DFT results

Task: estimate the AM05 result for Sr₂SbCl in R3̄m.
Answer: elastic constant C13 18.84 GPa, elastic constant C33 27.88 GPa, elastic constant C44 18.07 GPa, Poisson's ratio (Hill average) 0.268, longitudinal speed of sound in a polycrystal 3.365 km/s and transverse speed of sound in a polycrystal 1.895 km/s

Task: estimate the HSE06 result for Ti₂IrAg in P4/mmm.
Answer: elastic constant C13 129.4 GPa, elastic constant C33 319.8 GPa, elastic constant C44 92.40 GPa, Poisson's ratio (Hill average) 0.338, longitudinal speed of sound in a polycrystal 5.170 km/s and transverse speed of sound in a polycrystal 2.560 km/s

Q: What does r2SCAN give for TiIn in P4/mmm?
A: The elastic constant C13 is 75.86 GPa, the elastic constant C33 is 160.6 GPa, the elastic constant C44 is 87.91 GPa, the Poisson's ratio (Hill average) is 0.250, the longitudinal speed of sound in a polycrystal is 5.201 km/s and the transverse speed of sound in a polycrystal is 3.003 km/s.

Q: What does PBEsol give for HfZrGe2O8 in I-4m2?
A: The elastic constant C13 is 142.8 GPa, the elastic constant C33 is 446.8 GPa, the elastic constant C44 is 88.13 GPa, the Poisson's ratio (Hill average) is 0.317, the longitudinal speed of sound in a polycrystal is 7.103 km/s and the transverse speed of sound in a polycrystal is 3.676 km/s.